* NaPt₃O₄ (space group Pm3̄n), C(O), 1 in 16: MS-PBEl (remark: doubtful: it includes the strain energy of another functional's geometry) substitutional energy 2.33 eV